DFT results

PBEsol predicts that S substituting for Te (site 3 of 3) in Pb$_{5}$CdSe$_{3}$Te$_{3}$ in P3m1 (1 in 12) has a calculated largest energy gap near the Fermi level of 0.389 eV and a calculated E$_{gap}$ (HOMO-LUMO) of 0.389 eV.

rev-vdW-DF2 predicts that a neutral Se antisite on the As site in thallium arsenic selenide in R3m (28-atom cell, from the pure elements) (remark: doubtful: it includes the strain energy of another functional's geometry) has a formation enthalpy of 1.02 eV.

TPSS predicts that a two-dimensional crystal of ordered W$_{0.5}$Mo$_{0.5}$S$_{0.5}$Te$_{1.5}$ in P2$_{1}$/m (2 layers) has a CBM depth below vacuum of 3.57 eV.

vdW-DF3-opt1 predicts that a neutral Ba antisite on the Sr site (site 2 of 2) in ordered Ba$_{0.25}$Sr$_{0.75}$S in Cmmm (48-atom cell, from the pure elements) (remark: doubtful: it includes the strain energy of another functional's geometry) has a formation enthalpy of 0.07 eV.

r²SCAN predicts that CsPdTe in C2/m has a shortest nearest-neighbor distance of 2.609 Å.

LDA gives SrZrN2 in Imma (remark: doubtful: it includes the strain energy of another functional's geometry) a formation energy of -1.73 eV per atom.

r²SCAN gives the neutral O vacancy in strontium copper oxychloride in I4/mmm (35-atom cell) a density of states N(E) averaged over approximately E$_{F}$ ± 0.4 eV of 0.098 states/eV per atom.

vdW-DF gives MgHf4N5 in I4/m a density of states N(E) averaged over approximately E$_{F}$ ± 0.4 eV of 0.203 states/eV per atom.